the reaction Al(N(CH3)2)I2* → AlI2* + N(CH3)2* on Al-terminated D023-ZrAl3(110) was studied in r2SCAN+rVV10//rev-vdW-DF2 (remark: the same calculation in rev-vdW-DF2 missed its lab check), where its energy barrier for the surface reaction from the adsorbed initial state equals 0.73 eV and its saddle-point energy with respect to the gaseous reactant equals -2.23 eV.

the elementary step CH3CH2OH(ad) → CH2CH2OH(ad) + H(ad) on acac-modified Ir(111) (ligand density 3.1 nm⁻²) (1.61 nm² cell, acac: acetylacetonate) was studied in RPBE//rev-vdW-DF2 (remark: the layer has a lower arrangement that the search missed; the layer rearranges into a higher form than its reference, and a lower one may exist; the search may have missed a lower arrangement of the layer; the reactant is unbound in this method, so this means little), where its energy barrier for the surface reaction from the adsorbed initial state equals 1.27 eV.

the dissociation of adsorbed H2 into 2 H adatoms on Mo(321) with C6H6 preadsorbed at 1.8 nm⁻² (supercell area of 1.67 nm²) was studied in rev-vdW-DF2 (remark: this method missed its lab check on clean surfaces' barriers; it may split as it lands), where its energy barrier for the surface reaction from the adsorbed initial state equals 0.02 eV.

CH3CH(CH3)OH* → CH3CH(CH3)O* + H* on Ru(0001) at a precoverage of 1.3 COD per nm² (1.59 nm² cell, cod: 1,5-cyclooctadiene) was studied in r2SCAN+rVV10//rev-vdW-DF2 (remark: the same calculation in rev-vdW-DF2 missed its lab check on clean surfaces' barriers), where its energy barrier for the surface reaction from the adsorbed initial state equals 0.59 eV.